Calculated properties

When the reaction [C2H5S2]* + Ru(tmm)(CO)3 → [C2H5S2]Ru(tmm)(CO)2* + CO (Ru(tmm)(CO)3 = tricarbonyl(trimethylenemethane)ruthenium) at a full inhibitor layer of 1,2-ethanedithiol (bound by ethanedithiol → C2H5S2* + ½ H2; 3.4 per nm²) on bare TiN(100) surface (1.78 nm² cell, gas at 10 Pa) is calculated with transition-state theory on rev-vdW-DF2//r2SCAN+rVV10 (remark: not checked against measurements; an unconfirmed saddle; its electronic state is in doubt; the reference layer relaxed to a lower form; with estimated vibrations), the Arrhenius activation energy of the reaction from the adsorbed state (250 °C) is 1.53 eV, the log10 of the rate constant of the reaction from the adsorbed state in s⁻¹ (250 °C) is -3.4, the log10 of the reverse rate constant in s⁻¹ (250 °C) is 6.5 and the log10 of the reaction probability per collision (250 °C) is -18.4. When the reaction C4H7O2* + H2 → nPrCOOH + H* at a full inhibitor layer of butanoic acid (bound by nPrCOOH + OH* → C4H7O2* + H2O; 3.4 per nm²) on amorphous SiO2 with 4.1 OH per nm² (1.45 nm² cell, gas at 10 Pa) is calculated with transition-state theory on r2SCAN+rVV10 (remark: this method missed its lab check on layers' densities and losses; a lower path may exist; one patch of a glass that a learned potential made; the saddle covers only part of the step; the slab has a lower form), the Arrhenius activation energy of the reaction from the adsorbed state (250 °C) is 1.49 eV, the log10 of the prefactor of the reaction from the adsorbed state in s⁻¹ (250 °C) is 9.7, the log10 of the rate constant of the reaction from the adsorbed state in s⁻¹ (250 °C) is -4.6, the log10 of the reverse rate constant in s⁻¹ (250 °C) is 5.5 and the log10 of the reaction probability per collision (250 °C) is -17.3. When the reaction O-H* + InCp → O-In* + CpH (InCp = (cyclopentadienyl)indium) on a-HfO2 with an OH site density of 6.7 sites/nm² (1.19 nm² cell, gas at 10 Pa) is calculated with transition-state theory on r2SCAN+rVV10 (remark: this method missed its lab check on sticking probabilities; one patch of a glass that a learned potential made), the Arrhenius activation energy of the reaction from the adsorbed state (250 °C) is 0.62 eV, the log10 of the prefactor of the reaction from the adsorbed state in s⁻¹ (250 °C) is 11.9, the log10 of the rate constant of the reaction from the adsorbed state in s⁻¹ (250 °C) is 6.0, the log10 of the reverse rate constant in s⁻¹ (250 °C) is 8.1 and the log10 of the reaction probability per collision (250 °C) is -2.7. When the reaction [C2H5O]* + MoF6 → F* + [C2H5O]MoF5* at a full inhibitor layer of ethanol (bound by EtOH → C2H5O* + ½ H2; 6.7 per nm²), less one molecule per cell, on clean W(110) (1.48 nm² cell, gas at 10 Pa) is calculated with transition-state theory on r2SCAN+rVV10 (remark: not checked against measurements; each molecule is taken to wait as the bound ion; from a constrained structure, not a true saddle; other bonds change too; the adsorbed precursor is ionized, so this holds only at about one per cell; the reference layer relaxed to a lower form; the top is only an upper limit; the top may be a constrained point on the way into the layer; with estimated vibrations), the Arrhenius activation energy of the reaction from the adsorbed state (400 °C) is 0.79 eV, the log10 of the prefactor of the reaction from the adsorbed state in s⁻¹ (400 °C) is 12.3 and the log10 of the rate constant of the reaction from the adsorbed state in s⁻¹ (400 °C) is 6.4.